Q: What does r2SCAN+rVV10 give for P42/mnm RuO2(110) on Pnma NiSi(111)?
A: The work per unit area to separate the interface into two free surfaces is 2.51 J m⁻², the shortest film–substrate distance is 1.64 Å and the Φ(RuO2) − Φ(NiSi) is 0.663 eV.

Q: What does r2SCAN+rVV10 give for La2O2Te(101) on top of Sc2O2S(0001)?
A: The work per unit area to separate the interface into two free surfaces is 0.592 J m⁻², the shortest film–substrate distance is 1.94 Å and the interfacial dipole energy is -1.14 eV.